Simulation summary

Q: What does LAK on r2SCAN geometries give for GaN (space group P63mc) with 1.39% Te occupancy of the N sites (6.1×10²⁰ Te atoms per cm³) (non-SOC calculation, ordered array of neutral impurities, host at its undoped r2SCAN lattice constants) (remark: not checked against measurements)?
A: The electron Fermi energy referenced to the conduction band edge is 0.914 eV.

Task: estimate the BEEF-vdW + harmonic transition-state theory on rescaled rev-vdW-DF2 geometries and vibrations result for inward diffusion of C at the Si-terminated CoSi2(111) surface (2.0 C atoms/nm², from its most stable site on the surface to that up to 2.58 Å deep) (remark: not checked against measurements; the thin clean slab is slightly more stable with its upper planes slid).
Answer: decadic logarithm of the 200 °C rate coefficient in s⁻¹ 12.2, decadic logarithm of the 300 °C rate coefficient in s⁻¹ 12.3 and decadic logarithm of the 400 °C rate coefficient in s⁻¹ 12.5

Q: What does r2SCAN on HSE06 geometries give for the F–As complex (F<sub>i</sub>–As<sub>Si</sub>) in diamond cubic Si (space group Fd-3m, no. 227) (charge +1, spin 1/2, about Cs symmetry, nucleus: Si with 4 Si at 2.35 to 2.36 Å, 4.4 Å from the atom with the most spin) (remark: this charge is never the stable one; probably depends on the cell's size; the isotropic part lacks core polarization)?
A: The isotropic hyperfine constant a(²⁹Si) is -24.0 MHz and the ²⁹Si anisotropic hyperfine parameter b (with A∥ = a + 2b) is -0.22 MHz.

Task: estimate the DFT (PBEsol) result for LiTaO3 (space group R3c) (LiNbO3-type structure, in uniaxial strain normal to (10-10), lateral lattice held) (remark: not checked against measurements).
Answer: theoretical strength in uniaxial strain, taken at the first true-stress peak 12.6 GPa and engineering tensile strain at peak stress 8.2 %

Q: What does DFT (r2SCAN) give for an H atom (neighbours Ga at 1.77 Å (which has 4 O), Ga at 1.94 Å (4 O); nearest O at 1.54 and 2.28 Å) at interstitial H (charge 0; as H on metal; nearest metals Ga at 1.8 Å, Ga at 1.9 Å, Ga at 2.4 Å, Ga at 2.9 Å and Ga at 3.0 Å) in a-Ga<sub>2</sub>O<sub>3</sub> (remark: a learned potential made the glass; the structure isn't a minimum in HSE06; this form is never the stable one in HSE06)?
A: The A<sub>iso</sub>(¹H) is 839 MHz, the smallest-magnitude principal value of the ¹H hyperfine tensor is 830 MHz, the ¹H HFCC (intermediate-magnitude principal component) is 836 MHz and the ¹H hyperfine coupling tensor principal component (largest in magnitude) is 851 MHz.

Task: estimate the HSE06+rVV10 on r2SCAN+rVV10 geometries result for one K atom on defect-free freestanding single-layer 1T-ZrS<sub>2</sub> (adsorption site, 48-atom periodic sheet) (remark: the spin state depends on the k-mesh).
Answer: highest occupied eigenvalue aligned to the electrostatic vacuum potential on the atom's side -4.20 eV and ε<sub>LUMO</sub> relative to E<sub>vac</sub> on the atom's side -3.96 eV

Q: What does DFT (r2SCAN) give for an In atom (bonded to 6 O; 3.43 Å from the defect) at an O vacancy (charge +2; the missing O was bonded to 3 In; nearest metals In at 1.9 Å, In at 2.1 Å, In at 2.6 Å, Zn at 2.9 Å and Zn at 3.3 Å) in amorphous indium-zinc oxide (1:1 In:Zn) (remark: such values missed their lab check, which had only other elements; a learned potential made the glass)?
A: The ¹¹⁵In nuclear quadrupole coupling constant (C_Q) is 192 MHz and the asymmetry η<sub>Q</sub> of the quadrupole coupling tensor is 0.34.

Q: What does harmonic transition-state theory on RPBE//rev-vdW-DF2 give for the reaction HBr* → Br* + H* on Mo/N-terminated β-Mo2N(001) (remark: the saddle is mainly another motion than the bond's breaking)?
A: The decadic logarithm of the forward rate coefficient in s⁻¹ at 200 °C is 12.3, the decadic logarithm of the forward rate coefficient in s⁻¹ at 300 °C is 12.4, the decadic logarithm of the forward rate coefficient in s⁻¹ at 400 °C is 12.4, the log10 of the reverse rate constant in s⁻¹ at 300 °C, per site at unit coverages is -4.7 and the reactive sticking coefficient at 300 °C (log10) is -2.1.

Task: estimate the DFT (r2SCAN) result for CsCl-type OsAl with a smooth, uncontaminated (110) surface (minimal surface repeat unit) (remark: not checked against measurements; the bare face reconstructs in a wider cell).
Answer: interband share of electron reflection 0.30

Q: What does hybrid DFT (HSE06) give for the fluorine-on-oxygen substitutional defect in amorphous indium-gallium-zinc oxide (In:Ga:Zn molar ratio of 1:3:2) (remark: a learned potential made the glass; not checked against measurements)?
A: The width (standard deviation) of the distribution over sites of V_O filling energies (from half a molecule of F<sub>2</sub>, charge going from 0 to +1, E<sub>F</sub> = E<sub>CBM</sub>) is 0.30 eV and the width (standard deviation) of the distribution over sites of V_O filling energies (from half a molecule of F<sub>2</sub>, charge going from +2 to +1, E<sub>F</sub> = E<sub>CBM</sub>) is 0.68 eV.

Task: estimate the detailed balance with unit sticking on r2SCAN+rVV10//rev-vdW-DF2 result for SiH<sub>3</sub>I adsorbed on CsCl-type RuSi(110) with Ru/Si termination (remark: the same calculation in rev-vdW-DF2 missed its lab check on binding energies; a pose with a barely broken bond is lower; some starts fell apart, so it may be short-lived).
Answer: log10 of the desorption rate constant in s⁻¹ at 200 °C -4.1, log10 of the desorption rate constant in s⁻¹ at 300 °C -0.5 and log10 of the desorption rate constant in s⁻¹ at 400 °C 2.0

Task: estimate the r2SCAN+rVV10 result for perovskite GdScO3 ((001) film at +3% biaxial strain, space group Cc) (remark: not checked against measurements).
Answer: effective coordination number (ECoN) of Sc 5.9, maximum Sc displacement from the ideal position 0.23 Å and maximum O displacement from the ideal position 0.66 Å